We ran rVV10 on a two-dimensional structure of HfTiSe₃Te (Pm) (2 layers) and found that its near-Fermi-level density of states (DOS, window half-width ≈ 0.2 eV) is 0.272 states/eV per atom.
We ran r²SCAN on the (11-20) surface of Fe2Co2Ni (R3m) (3.7 Å film) and found that its near-Fermi-level density of states (DOS, window half-width ≈ 0.2 eV) is 0.738 states/eV per atom, its DOS spin polarization near EF is -62.20 % and its largest local magnetic moment (spin contribution) is 3.205 Bohr magnetons.
When the (110) surface of Ta2Pd (Fmmm) (13.8 Å film) is calculated with r²SCAN, the near-Fermi-level density of states (DOS, window half-width ≈ 0.2 eV) is 0.773 states/eV per atom.
When a film with its surfaces parallel to the (0001) planes of CoCu₄ (about 10 Å thick ({111} on the underlying cubic axes)) is calculated with WC, the near-Fermi-level density of states (DOS, window half-width ≈ 0.2 eV) is 0.560 states/eV per atom, the DOS spin polarization near EF is -38.58 % and the largest local magnetic moment (spin contribution) is 1.613 Bohr magnetons.
When Sn₂HgBi₂ (P1̄) is calculated with HSE12, the near-Fermi-level density of states (DOS, window half-width ≈ 0.2 eV) is 0.393 states/eV per atom.
We ran LDA on BaPdGeSi2 (I4mm) and found that its near-Fermi-level density of states (DOS, window half-width ≈ 0.2 eV) is 0.362 states/eV per atom.
We ran GGA-PBEsol on the (001) surface of Pt8Sn (I4/mmm) (5.9 Å film) and found that its near-Fermi-level density of states (DOS, window half-width ≈ 0.2 eV) is 1.165 states/eV per atom.
We ran SCAN+rVV10 on ZrInSb2 (Amm2) and found that its near-Fermi-level density of states (DOS, window half-width ≈ 0.2 eV) is 0.301 states/eV per atom and its ⟨vF⟩ is 7.252 10⁵ m/s.
We ran r2SCAN+D3(BJ) on the (10-10) surface of Y2SiSe (R-3m) (7.0 Å film) and found that its near-Fermi-level density of states (DOS, window half-width ≈ 0.2 eV) is 0.542 states/eV per atom.
When the (100) surface of MnFe2Ni3 (P4/nmm) (10.4 Å film) is calculated with r²SCAN, the near-Fermi-level density of states (DOS, window half-width ≈ 0.2 eV) is 0.645 states/eV per atom, the DOS spin polarization near EF is -58.49 % and the largest local magnetic moment (spin contribution) is 4.207 Bohr magnetons.
When Ta₂W₃Si₁₀ (0 0 1) (C2/m) (10.2 Å film) is calculated with mTASK, the near-Fermi-level density of states (DOS, window half-width ≈ 0.2 eV) is 0.292 states/eV per atom.
We ran GGA-PBEsol on a film with its surfaces parallel to the (101) planes of CuInSn (about 11 Å thick ({111} on the underlying cubic axes), with Au for the outermost In) and found that its near-Fermi-level density of states (DOS, window half-width ≈ 0.2 eV) is 0.468 states/eV per atom.